Computed values

When an O atom (bonded to 2 Ga and 2 Zn; 2.69 Å from the defect) at interstitial H (charge +1; as a hydroxyl; nearest metals Zn at 2.5 Å, In at 2.5 Å, Ga at 2.5 Å, Zn at 2.6 Å and In at 2.7 Å) in amorphous 1:3:2 indium-gallium-zinc oxide is calculated with LAK on r2SCAN geometries (remark: such values missed their lab check; a learned potential made the glass), the quadrupole coupling C_Q of ¹⁷O is -1.73 MHz. We ran LAK on r2SCAN geometries on an O atom (bonded to 1 In, 1 Ga and 1 Zn; to 2 In and 1 Ga without the defect; 3.16 Å from the defect) at interstitial H (charge -1; as H on metal; nearest metals Ga at 1.6 Å, Zn at 2.1 Å, In at 3.1 Å, Zn at 3.2 Å and In at 3.3 Å) in amorphous In-Ga-Zn oxide (In:Ga:Zn = 3:1:2) (remark: such values missed their lab check; a learned potential made the glass; usually not the lowest form at this charge; includes a lasting rearrangement of the glass) and found that its quadrupole coupling C_Q of ¹⁷O is -3.77 MHz. We ran HSE06 on r2SCAN geometries on an O atom (bonded to 2 In and 2 Zn; 2.96 Å from the defect) at an O vacancy holding one H (charge +1; as H on metal; the missing O was bonded to 1 In, 1 Ga and 2 Zn; nearest metals In at 2.0 Å, Zn at 2.3 Å, Zn at 2.4 Å, Ga at 2.7 Å and Zn at 3.5 Å) in amorphous In-Ga-Zn oxide (In:Ga:Zn = 1:1:2) (remark: such values missed their lab check; a learned potential made the glass; includes a lasting rearrangement of the glass) and found that its quadrupole coupling C_Q of ¹⁷O is 1.41 MHz. When an O atom (bonded to 1 In and 3 Zn; 3.09 Å from the defect) at an O vacancy holding one H (charge +1; as H on metal; the missing O was bonded to 3 In and 1 Zn; nearest metals Zn at 1.9 Å, In at 2.2 Å, In at 2.4 Å, In at 2.6 Å and In at 3.5 Å) in amorphous 2:1:1 indium-gallium-zinc oxide is calculated with r2SCAN (remark: such values missed their lab check; a learned potential made the glass), the quadrupole coupling C_Q of ¹⁷O is -3.20 MHz and the field-gradient asymmetry η is 0.45. We ran HSE06 on r2SCAN geometries on an O atom (bonded to 1 Ga and 2 Zn at 1.87 to 1.91 Å) in a-InGaZnO₄ (defect-free, quenched sample 2) (remark: such values missed their lab check; a learned potential made the glass) and found that its quadrupole coupling C_Q of ¹⁷O is 5.09 MHz. When an O atom (bonded to 3 In; 2.39 Å from the defect) at interstitial H (charge -1; as H on metal; nearest metals Ga at 1.7 Å, In at 2.1 Å, In at 2.4 Å, Zn at 2.8 Å and In at 3.0 Å) in amorphous 1:2:1 indium-gallium-zinc oxide is calculated with HSE06 on r2SCAN geometries (remark: such values missed their lab check; a learned potential made the glass; usually not the lowest form at this charge; includes a lasting rearrangement of the glass), the quadrupole coupling C_Q of ¹⁷O is 6.50 MHz. When an O atom (bonded to 3 In and 1 Zn; to 3 In without the defect; 3.64 Å from the defect) at interstitial H (charge -1; as a hydroxyl; nearest metals In at 2.4 Å, In at 2.6 Å, In at 2.6 Å, In at 2.9 Å and In at 3.0 Å) in non-crystalline In-Zn oxide of metal composition In:Zn = 5:1 is calculated with r2SCAN (remark: such values missed their lab check; a learned potential made the glass; it may ionize in a larger cell; metals trap two of the electrons, and in HSE06 such forms are almost never as stable as charge +1; includes a lasting rearrangement of the glass), the quadrupole coupling C_Q of ¹⁷O is 3.44 MHz and the field-gradient asymmetry η is 0.24. When an O atom (bonded to 1 In and 2 Ga at 1.83 to 2.14 Å) in non-crystalline In-Ga oxide of metal composition In:Ga = 1:2 (defect-free, quenched sample 2) is calculated with r2SCAN with semicore states (remark: such values missed their lab check; a learned potential made the glass), the quadrupole coupling C_Q of ¹⁷O is 5.35 MHz. When an O atom (bonded to 1 In and 3 Zn; to 1 In and 2 Zn without the defect; 3.10 Å from the defect) at an O vacancy (charge 0; the missing O was bonded to 2 In and 2 Zn; nearest metals Zn at 1.7 Å, In at 1.8 Å, In at 2.0 Å, Zn at 2.4 Å and Zn at 3.1 Å) in amorphous 5:1:6 indium-gallium-zinc oxide is calculated with HSE06 on r2SCAN geometries (remark: such values missed their lab check; a learned potential made the glass), the quadrupole coupling C_Q of ¹⁷O is 4.13 MHz. When an O atom (bonded to 4 In; to 3 In without the defect; 2.56 Å from the defect) at interstitial H (charge -1; as H on metal; nearest metals In at 1.9 Å, In at 2.0 Å, In at 2.8 Å, In at 2.8 Å and In at 3.1 Å) in a-In₂O₃ is calculated with r2SCAN (remark: such values missed their lab check; a learned potential made the glass; usually not the lowest form at this charge; includes a lasting rearrangement of the glass), the quadrupole coupling C_Q of ¹⁷O is 3.75 MHz and the field-gradient asymmetry η is 0.11. When an O atom (bonded to 3 In; 2.98 Å from the defect) at interstitial H (charge -1; as a hydroxyl; nearest metals Ga at 2.5 Å, In at 2.6 Å, In at 2.8 Å, In at 2.9 Å and In at 3.0 Å) in amorphous In-Ga oxide (In:Ga = 1:1) is calculated with HSE06 on r2SCAN geometries (remark: such values missed their lab check; a learned potential made the glass; metals trap two of the electrons, and in HSE06 such forms are almost never as stable as charge +1; includes a lasting rearrangement of the glass), the quadrupole coupling C_Q of ¹⁷O is 3.63 MHz. When an O atom (bonded to 2 In and 1 Ga; 3.99 Å from the defect) at interstitial H (charge +1; as a hydroxyl; nearest metals Zn at 2.3 Å, In at 2.5 Å, Zn at 2.6 Å, In at 2.6 Å and In at 2.8 Å) in amorphous 2:2:1 indium-gallium-zinc oxide is calculated with HSE06 on r2SCAN geometries (remark: such values missed their lab check; a learned potential made the glass), the quadrupole coupling C_Q of ¹⁷O is 5.28 MHz. When an O atom (bonded to 1 In and 3 Zn; 2.80 Å from the defect) at interstitial H (charge -1; as a hydroxyl; nearest metals Zn at 2.3 Å, In at 2.5 Å, In at 2.6 Å, In at 2.8 Å and In at 2.8 Å) in non-crystalline In-Zn oxide of metal composition In:Zn = 1:1 is calculated with HSE06 on r2SCAN geometries (remark: such values missed their lab check; a learned potential made the glass; metals trap two of the electrons, and in HSE06 such forms are almost never as stable as charge +1; includes a lasting rearrangement of the glass), the quadrupole coupling C_Q of ¹⁷O is 2.20 MHz. When an O atom (bonded to 1 In and 3 Zn; 3.74 Å from the defect) at interstitial H (charge -1; as H on metal; nearest metals Zn at 1.7 Å, Zn at 1.8 Å, Zn at 2.2 Å, Zn at 2.7 Å and Zn at 2.9 Å) in amorphous 1:1:4 indium-gallium-zinc oxide is calculated with LAK on r2SCAN geometries (remark: such values missed their lab check; a learned potential made the glass; usually not the lowest form at this charge; the sign means little, as η is near 1), the quadrupole coupling C_Q of ¹⁷O is 1.82 MHz. We ran HSE06 on r2SCAN geometries on an O atom (bonded to 4 In; 3.74 Å from the defect) at an O vacancy (charge +2; the missing O was bonded to 3 In and 1 Zn; nearest metals Zn at 1.9 Å, In at 2.3 Å, In at 2.6 Å, In at 2.7 Å and In at 3.2 Å) in non-crystalline In-Zn oxide of metal composition In:Zn = 2:1 (remark: such values missed their lab check; a learned potential made the glass; the sign means little, as η is near 1) and found that its quadrupole coupling C_Q of ¹⁷O is -3.33 MHz. We ran r2SCAN on an O atom (bonded to 2 Ga and 1 Zn at 1.83 to 1.96 Å) in amorphous Ga-Zn oxide (Ga:Zn = 5:1) (defect-free, quenched sample 2) (remark: such values missed their lab check; a learned potential made the glass) and found that its quadrupole coupling C_Q of ¹⁷O is 5.11 MHz and its field-gradient asymmetry η is 0.59. We ran LAK on r2SCAN geometries on an O atom (bonded to 3 In and 1 Zn; 2.96 Å from the defect) at interstitial H (charge -1; as H on metal; nearest metals Zn at 1.8 Å, In at 1.8 Å, In at 2.8 Å, Ga at 2.9 Å and In at 3.0 Å) in amorphous 4:1:1 indium-gallium-zinc oxide (remark: such values missed their lab check; a learned potential made the glass; usually not the lowest form at this charge) and found that its quadrupole coupling C_Q of ¹⁷O is -2.46 MHz. When an O atom (bonded to 1 In and 2 Ga; 3.09 Å from the defect) at interstitial H (charge -1; as a hydroxyl; nearest metals Ga at 2.5 Å, Ga at 2.5 Å, Ga at 2.7 Å, Ga at 3.0 Å and Ga at 3.1 Å) in non-crystalline In-Ga oxide of metal composition In:Ga = 1:5 is calculated with HSE06 on r2SCAN geometries (remark: such values missed their lab check; a learned potential made the glass; metals trap two of the electrons, and in HSE06 such forms are almost never as stable as charge +1; includes a lasting rearrangement of the glass), the quadrupole coupling C_Q of ¹⁷O is 5.04 MHz. When an O atom (bonded to 2 In and 1 Ga; 2.56 Å from the defect) at an O vacancy (charge +2; the missing O was bonded to 2 In and 2 Ga; nearest metals Ga at 2.3 Å, In at 2.3 Å, Ga at 2.6 Å, In at 2.6 Å and In at 3.4 Å) in amorphous In-Ga-Zn oxide (In:Ga:Zn = 4:2:3) is calculated with r2SCAN (remark: such values missed their lab check; a learned potential made the glass), the quadrupole coupling C_Q of ¹⁷O is 4.97 MHz and the field-gradient asymmetry η is 0.37. We ran LAK on r2SCAN geometries on an O atom (bonded to 2 In and 2 Zn; 2.45 Å from the defect) at an O vacancy holding one H (charge -1; as H on metal; the missing O was bonded to 3 In and 1 Ga; nearest metals Ga at 1.6 Å, In at 2.2 Å, In at 2.4 Å, In at 2.5 Å and Ga at 3.4 Å) in amorphous 2:1:2 indium-gallium-zinc oxide (remark: such values missed their lab check; a learned potential made the glass; the structure isn't a minimum in HSE06; it may ionize in a larger cell; metals trap two of the electrons, and in HSE06 such forms are almost never as stable as charge +1) and found that its quadrupole coupling C_Q of ¹⁷O is 2.08 MHz. We ran r2SCAN on an O atom (bonded to 1 In and 3 Zn; 2.25 Å from the defect) at interstitial H (charge +1; as a hydroxyl; nearest metals Zn at 2.4 Å, Zn at 2.4 Å, Zn at 2.6 Å, Zn at 2.7 Å and Zn at 2.7 Å) in non-crystalline In-Zn oxide of metal composition In:Zn = 1:5 (remark: such values missed their lab check; a learned potential made the glass) and found that its quadrupole coupling C_Q of ¹⁷O is 2.97 MHz and its field-gradient asymmetry η is 0.65. When an O atom (bonded to 3 Zn; 3.27 Å from the defect) at an O vacancy (charge +2; the missing O was bonded to 1 Ga and 3 Zn; nearest metals Ga at 2.1 Å, Zn at 2.4 Å, Zn at 2.4 Å, Zn at 2.6 Å and Zn at 2.9 Å) in amorphous 1:3:6 indium-gallium-zinc oxide is calculated with r2SCAN (remark: such values missed their lab check; a learned potential made the glass; includes a lasting rearrangement of the glass), the quadrupole coupling C_Q of ¹⁷O is 5.16 MHz and the field-gradient asymmetry η is 0.08. We ran LAK on r2SCAN geometries on an O atom (bonded to 4 In; 3.57 Å from the defect) at an O vacancy (charge +2; the missing O was bonded to 4 In; nearest metals In at 2.3 Å, In at 2.3 Å, In at 2.5 Å, In at 3.0 Å and In at 3.2 Å) in amorphous In-Ga oxide (In:Ga = 3:1) (remark: such values missed their lab check; a learned potential made the glass; includes a lasting rearrangement of the glass) and found that its quadrupole coupling C_Q of ¹⁷O is -2.67 MHz. When an O atom (bonded to 4 Zn; 3.11 Å from the defect) at an O vacancy (charge +2; the missing O was bonded to 2 In and 2 Zn; nearest metals In at 1.6 Å, Zn at 2.8 Å, In at 2.8 Å, Zn at 3.2 Å and Zn at 3.2 Å) in non-crystalline In-Zn oxide of metal composition In:Zn = 1:3 is calculated with HSE06 on r2SCAN geometries (remark: such values missed their lab check; a learned potential made the glass; includes a lasting rearrangement of the glass), the quadrupole coupling C_Q of ¹⁷O is 3.31 MHz.